{"compound": "cubic elemental ruthenium (Ru)", "space_group": "Fm-3m", "system": "tensile axis ∥ [210], all other σij = 0", "method": "r2SCAN meta-GGA", "remark": "past the first instability in r2SCAN", "distance between the Ru-Ru neighbours that the load stretches most (at 20% tensile strain) [Å]": 3.158}